Computed values

Crystal  Space group  System  Theory  Result
rhombohedral S3SeSn2  No. 166  (0001) in-plane biaxial strain of -2.4%  DD-r²SCANH  theoretical lowest direct bandgap 1.895 eV
trigonal F3FrK2  No. 164  ε = +2.4% along [0001], all other strain components zero  PET-MAD-S 1.6 (machine-learned potential)  lowest optical-branch frequency at the BZ center (negative for an imaginary mode) 44.17 1/cm